Zn₂InN (R-3m, No. 166) was studied in PBEsol, where its C13 equals 46.81 GPa, its C33 equals 117.0 GPa, its C44 equals 29.63 GPa, its direction-averaged ω_p equals 5.185 eV, its intraband plasma energy for polarisation parallel to the basal plane equals 5.635 eV and its mean ρ_0 × λ over crystal directions equals 15.08 10⁻¹⁶ Ω m².
Within HSE06, ScPdGa (P-6m2, No. 187) is found to have a C13 of 59.56 GPa, a C33 of 131.3 GPa, a C44 of 38.17 GPa, a Hill-averaged Poisson ratio of 0.325, a longitudinal sound velocity v_l (polycrystalline) of 4.882 km s⁻¹ and an aggregate shear-wave velocity V_S of 2.488 km s⁻¹.
Within HSE06, SrCaBr2 (R-3m) is found to have a C13 of 4.04 GPa, a C33 of 6.32 GPa, a C44 of 2.55 GPa, a Hill-averaged Poisson ratio of 0.268, a longitudinal sound velocity v_l (polycrystalline) of 2.118 km s⁻¹ and an aggregate shear-wave velocity V_S of 1.193 km s⁻¹.
Within HSE06, SrGaAlSe₄ (P4/nbm, No. 125) is found to have a C13 of 15.23 GPa, a C33 of 93.21 GPa, a C44 of 18.85 GPa, a Hill-averaged Poisson ratio of 0.242, a longitudinal sound velocity v_l (polycrystalline) of 3.616 km s⁻¹ and an aggregate shear-wave velocity V_S of 2.109 km s⁻¹.